DFT results

[HSE06 ΔSCF on r2SCAN geometries] amorphous Ga-Zn oxide (Ga:Zn = 1:1), Ga atom (with a share of the trapped electrons; neighbours O at 1.94, 1.94 and 1.96 Å; nearest metal Zn at 2.41 Å; 3.87 Å from the defect) at interstitial H (charge -1; as a hydroxyl; nearest metals Zn at 2.4 Å, Ga at 2.5 Å, Ga at 2.6 Å, Zn at 2.6 Å and Ga at 2.9 Å) (remark: not checked against measurements; a learned potential made the glass; metals trap two of the electrons; without the cell's charged background, about 0.2 eV higher per unit of positive charge): ΔBE(Ga 2p) relative to the Ga mean in the defect-free film = -0.38 eV
[HSE06 ΔSCF on r2SCAN geometries] In-Ga-Zn oxide (amorphous, 1:4:1 metal atomic ratio), Ga atom (neighbours O at 1.84, 1.85 and 1.85 Å; H at 1.54 Å; nearest metal Zn at 2.90 Å; 1.54 Å from the defect) at an O vacancy with one H 2.0 Å away (charge -1; as H on metal; the missing O was bonded to 1 In and 2 Ga; the metals nearest to the vacant site are Ga at 1.5 Å, In at 1.6 Å, Ga at 2.3 Å, Ga at 3.3 Å and Zn at 3.6 Å) (remark: not checked against measurements; a learned potential made the glass; metals trap two of the electrons, and in HSE06 such forms are almost never as stable as charge +1; without the cell's charged background, about 0.2 eV higher per unit of positive charge): ΔBE(Ga 2p) relative to the Ga mean in the defect-free film = -0.37 eV
[HSE06 ΔSCF on r2SCAN geometries] amorphous Ga-Zn oxide (Ga:Zn = 5:1), Ga atom (with a share of the trapped electrons; neighbours O at 1.86, 1.90 and 1.94 Å; nearest metal Ga at 2.48 Å; 3.92 Å from the defect) at interstitial H (charge -1; as a hydroxyl; nearest metals Ga at 2.4 Å, Ga at 2.5 Å, Ga at 2.5 Å, Ga at 2.7 Å and Ga at 2.9 Å) (remark: not checked against measurements; a learned potential made the glass; metals trap two of the electrons; includes a lasting rearrangement of the glass; without the cell's charged background, about 0.2 eV higher per unit of positive charge): ΔBE(Ga 2p) relative to the Ga mean in the defect-free film = -0.19 eV
[LAK ΔSCF on r2SCAN geometries] amorphous InGaO_x (In/Ga = 1/1), Ga atom (neighbours O at 1.84, 2.00, 2.00 and 2.05 Å; H at 1.64 Å; nearest metal In at 3.29 Å; 1.64 Å from the defect) at an O vacancy with one H 3.3 Å away (charge -1; as H on metal; the missing O was bonded to 1 In and 2 Ga; the metals nearest to the vacant site are In at 1.5 Å, Ga at 1.7 Å, Ga at 2.7 Å, Ga at 3.5 Å and In at 3.7 Å) (remark: not checked against measurements; a learned potential made the glass; metals trap two of the electrons, and in HSE06 such forms are almost never as stable as charge +1; without the cell's charged background, about 0.2 eV higher per unit of positive charge): ΔBE(Ga 2p) relative to the Ga mean in the defect-free film = 0.14 eV
[LAK ΔSCF on r2SCAN geometries] amorphous InGaO_x (In/Ga = 1/5), Ga atom (neighbours O at 1.85, 1.85 and 1.95 Å; H at 1.54 Å; nearest metal In at 2.95 Å; 1.54 Å from the defect) at an O vacancy holding one H (charge -1; as H on metal; the missing O was bonded to 1 In and 2 Ga; nearest metals In at 1.8 Å, Ga at 2.0 Å, Ga at 2.2 Å, Ga at 3.3 Å and Ga at 3.5 Å) (remark: not checked against measurements; a learned potential made the glass; metals trap two of the electrons, and in HSE06 such forms are almost never as stable as charge +1; without the cell's charged background, about 0.2 eV higher per unit of positive charge): ΔBE(Ga 2p) relative to the Ga mean in the defect-free film = -0.42 eV
[LAK ΔSCF on r2SCAN geometries] In-Ga-Zn oxide (amorphous, 1:3:6 metal atomic ratio), nearest metal to an H on metal at an O vacancy holding one H (charge +1) (remark: not checked against measurements; a learned potential made the glass; without the cell's charged background, about 0.2 eV higher per unit of positive charge; some sites include a lasting rearrangement of the glass): Ga 2p XPS binding-energy shift from the element's average in the defect-free film (mean over 13 Ga-occupied sites) = 0.18 eV, Ga 2p BE shift vs. the defect-free film's Ga mean (lowest of 13 Ga sites) = -0.20 eV, highest gallium 2p binding-energy shift among the 13 sites occupied by gallium, with that element's mean in the defect-free film taken as zero = 0.56 eV, Zn 2p XPS binding-energy shift from the element's average in the defect-free film (mean over 9 Zn-occupied sites) = 0.43 eV, Zn 2p BE shift vs. the defect-free film's Zn mean (lowest of 9 Zn sites) = 0.10 eV, highest zinc 2p binding-energy shift among the 9 sites occupied by zinc, with that element's mean in the defect-free film taken as zero = 0.68 eV
[r2SCAN ΔSCF] amorphous GaZnO_x (Ga/Zn = 2/1), Ga atom (neighbours O at 1.83, 1.84, 1.85 and 1.88 Å; nearest metal Zn at 3.09 Å; 2.07 Å from the defect) at an O vacancy (charge +2; the missing O was bonded to 3 Ga; nearest metals Ga at 2.1 Å, Ga at 2.1 Å, Ga at 2.6 Å, Ga at 2.8 Å and Zn at 2.9 Å) (remark: not checked against measurements; a learned potential made the glass; without the cell's charged background, about 0.2 eV higher per unit of positive charge): ΔBE(Ga 2p) relative to the Ga mean in the defect-free film = 0.57 eV
[r2SCAN ΔSCF] amorphous Ga2O3, Ga atom (neighbours O at 1.83, 1.84 and 1.87 Å; H at 1.53 Å; nearest metal Ga at 3.01 Å; 1.53 Å from the defect) at interstitial H (charge -1; as H on metal; nearest metals Ga at 1.5 Å, Ga at 2.6 Å, Ga at 2.6 Å, Ga at 2.7 Å and Ga at 3.4 Å) (remark: not checked against measurements; a learned potential made the glass; usually not the lowest form at this charge; without the cell's charged background, about 0.2 eV higher per unit of positive charge): ΔBE(Ga 2p) relative to the Ga mean in the defect-free film = -0.65 eV
[LAK ΔSCF on r2SCAN geometries] a-InGaZnO4 obtained at a quenching rate of 3 K ps⁻¹, Ga atom (neighbours O at 1.83, 1.86, 1.88 and 1.91 Å; nearest metal Ga at 2.84 Å; 2.13 Å from the defect) at an O vacancy (charge +2; the missing O was bonded to 1 Ga and 2 Zn; nearest metals Zn at 2.1 Å, Ga at 2.1 Å, Zn at 2.9 Å, In at 2.9 Å and Ga at 3.1 Å) (remark: not checked against measurements; a learned potential made the glass; includes a lasting rearrangement of the glass; without the cell's charged background, about 0.2 eV higher per unit of positive charge): ΔBE(Ga 2p) relative to the Ga mean in the defect-free film = 0.50 eV
[HSE06 ΔSCF on r2SCAN geometries] amorphous In-Ga-Zn oxide (In:Ga:Zn = 3:2:1), Ga atom (neighbours O at 1.83, 1.84, 2.06 and 2.30 Å; H at 1.59 Å; nearest metal Zn at 3.00 Å; 1.59 Å from the defect) at an O vacancy holding one H (charge -1; as H on metal; the missing O was bonded to 2 In and 2 Ga; nearest metals Ga at 1.6 Å, In at 2.1 Å, Ga at 2.2 Å, In at 2.8 Å and Zn at 3.4 Å) (remark: not checked against measurements; a learned potential made the glass; it may ionize in a larger cell; metals trap two of the electrons, and in HSE06 such forms are almost never as stable as charge +1; without the cell's charged background, about 0.2 eV higher per unit of positive charge): ΔBE(Ga 2p) relative to the Ga mean in the defect-free film = -0.51 eV